Computed values

formula  functional  result
one Ta-for-Si substitution 0.5 Å deep in tetragonal MoSi<sub>2</sub>(112) with Si termination  rev-vdW-DF2  height of Ta above the clean surface's top atoms -0.49 Å; displacement of Ta from the lattice site 0.41 Å; distance from Ta to the nearest Si 2.47 Å; distance from Ta to the nearest Mo 2.64 Å; Bader charge of Ta 0.78 e; largest displacement of a host atom 0.44 Å
substitutional Ta at the Nb site 3.3 Å below the Si-terminated NbSi<sub>2</sub>(10-12) surface  rev-vdW-DF2  height of Ta above the clean surface's top atoms -3.28 Å; displacement of Ta from the lattice site 0.00 Å; distance from Ta to the nearest Si 2.61 Å; Bader charge of Ta 0.82 e; largest displacement of a host atom 0.02 Å